Calculated properties

A Ta_Nb center in ReNbS4 in P-1, No. 2 (1 out of 6) was studied in r²SCAN-L (remark: doubtful: the cells may differ in a second way, such as a distortion that only some of them made, so their differences needn't come from the stated change), where its density of states within about 0.4 eV of the Fermi level equals 0.330 states/eV per atom.
Within HSE06 hybrid DFT, a neutral As-on-Nb antisite (site 3 of 5) in TaNb7AsP7 in P2 (32-atom cell) is found to have a density of states within about 0.4 eV of the Fermi level of 0.254 states/eV per atom.
Within GGA-PBEsol, Ge substituting for Ga in In3GaP2Sb2 in R3m (1 in 4) is found to have a density of states within about 0.4 eV of the Fermi level of 0.139 states/eV per atom.
Within vdW-DF3-opt1, Mo substituting for Ti in TiNi4Cu in F-43m (1 in 4) is found to have a density of states within about 0.4 eV of the Fermi level of 0.767 states/eV per atom.
A Hg_Zn center in Sn3ZnZr5 in P6_3/mcm, No. 193 (1 out of 4) was studied in r²SCAN+SOC, where its density of states within about 0.4 eV of the Fermi level equals 0.691 states/eV per atom.
Ga2Zr6P in P-62m, No. 189 was studied in N12, where its density of states within about 0.4 eV of the Fermi level equals 0.945 states/eV per atom.
An Al_Sn center in SnGa5Ba5 in P-6m2, No. 187 (1 out of 4) was studied in optPBE-vdW, where its density of states within about 0.4 eV of the Fermi level equals 0.500 states/eV per atom.
InAgMg14 in P4/mmm, No. 123 was studied in HSEsol, where its density of states within about 0.4 eV of the Fermi level equals 0.371 states/eV per atom.
Within r²SCAN+rVV10, a Zr_Ti center in IrTiGe in P6_3/mmc, No. 194 (1 out of 12) is found to have a density of states within about 0.4 eV of the Fermi level of 0.574 states/eV per atom.
CuAuCaGe2 in I-4m2, No. 119 was studied in HSE06 hybrid DFT, where its density of states within about 0.4 eV of the Fermi level equals 0.259 states/eV per atom.
Within DFT-LDA, a V_Co (q = 0) center in Co2YSi2 in I4/mmm, No. 139 (simulation box of 25 atoms) is found to have a density of states within about 0.4 eV of the Fermi level of 0.602 states/eV per atom.
A V_Ga (q = 0) center (next to 2 Ag, 8 Ga and 2 Sn) in SnGa6Ag in P4/mmm, No. 123 (simulation box of 32 atoms) was studied in HSE06 hybrid DFT, where its density of states within about 0.4 eV of the Fermi level equals 0.369 states/eV per atom.
A neutral Au vacancy in BaSrAu4 in P6/mmm (24-atom cell) was studied in HSE06 hybrid DFT, where its density of states within about 0.4 eV of the Fermi level equals 0.287 states/eV per atom.
Within HSE06 hybrid DFT, a neutral Al vacancy (next to 4 N) in Ga4Al4N5As3 in Cm (32-atom cell) (remark: doubtful: a label or description may not fit the structure that was computed) is found to have a density of states within about 0.4 eV of the Fermi level of 0.097 states/eV per atom.
Within MS0, a Br_Te center (site 2 of 5) in Pt4TiSe5Te5 in P3m1, No. 156 (1 out of 15) is found to have a density of states within about 0.4 eV of the Fermi level of 0.360 states/eV per atom, a spin polarisation near the Fermi level of 7.79 %, a net spin moment of the cell of 0.281 μB and a largest spin moment on one atom of 0.121 μB.
Ti3HfGe2Si6 in C2, No. 5 was studied in HISS, where its density of states within about 0.4 eV of the Fermi level equals 0.259 states/eV per atom.
Within GGA-PBEsol, V substituting for Mn in MnCoGe in P63/mmc (8.33% V) (remark: doubtful) is found to have a density of states within about 0.4 eV of the Fermi level of 0.817 states/eV per atom, a spin polarisation near the Fermi level of -11.85 %, a net spin moment of the cell of 30.95 μB and a largest spin moment on one atom of 2.646 μB.
Within DFT-LDA, Si substituting for C in Ti2GaC in R3m (1 in 7) is found to have a density of states within about 0.4 eV of the Fermi level of 0.468 states/eV per atom.
An In_Bi center in Bi2Rb in Fd-3m, No. 227 (1 out of 16) was studied in GGA-PBEsol (remark: doubtful: the k-mesh, or the interpolation on it, may be too coarse), where its density of states within about 0.4 eV of the Fermi level equals 0.323 states/eV per atom.
CoHf2Sb in P2_1/m, No. 11 was studied in mBEEF, where its density of states within about 0.4 eV of the Fermi level equals 0.658 states/eV per atom.
Within r²SCAN-L, In4AuPd15 in P4/mmm, No. 123 is found to have a density of states within about 0.4 eV of the Fermi level of 0.799 states/eV per atom.
ZnV7 in R-3m, No. 166 was studied in HSEsol, where its density of states within about 0.4 eV of the Fermi level equals 0.788 states/eV per atom.
Within HSE03, Ir4Ga3Al in P4/mmm is found to have a density of states within about 0.4 eV of the Fermi level of 0.250 states/eV per atom.
Ta2ScSr3O9 in P-3m1, No. 164 was studied in r2SCAN meta-GGA, where its density of states within about 0.4 eV of the Fermi level equals 0.189 states/eV per atom.
Within r2SCAN meta-GGA, a V_Zn (q = 0) center in Ga4ZnMg5 in P4/mmm, No. 123 (simulation box of 40 atoms) is found to have a density of states within about 0.4 eV of the Fermi level of 0.334 states/eV per atom.
Within r²SCAN+SOC, Zr substituting for Hf in HfPd2Ag in P4/mmm (1 in 8) is found to have a density of states within about 0.4 eV of the Fermi level of 0.338 states/eV per atom.
Ag2Y3Si4 in C2/m, No. 12 was studied in HSE06 hybrid DFT, where its density of states within about 0.4 eV of the Fermi level equals 0.293 states/eV per atom.
Within GGA-PBEsol, Al2CrNb3C2 in P3m1, No. 156 is found to have a density of states within about 0.4 eV of the Fermi level of 0.479 states/eV per atom.
Within r2SCAN meta-GGA, a V_Zn (q = 0) center in Zn2AuCaGe in I4mm, No. 107 (simulation box of 25 atoms) is found to have a density of states within about 0.4 eV of the Fermi level of 0.363 states/eV per atom.
A V_Pt (q = 0) center (next to 8 Pt and 4 Y) in Pt6HfY in P4/mmm, No. 123 (simulation box of 32 atoms) was studied in r²SCAN+SOC, where its density of states within about 0.4 eV of the Fermi level equals 0.481 states/eV per atom.
Within SOGGA, Pt5AuZn2 in Pbam is found to have a density of states within about 0.4 eV of the Fermi level of 0.755 states/eV per atom.
Within HSE06+D3(BJ), 1T-vanadium disulfide is found to have a density of states within about 0.4 eV of the Fermi level of 0.056 states/eV per atom, a spin polarisation near the Fermi level of 42.55 % and a largest spin moment on one atom of 1.137 μB.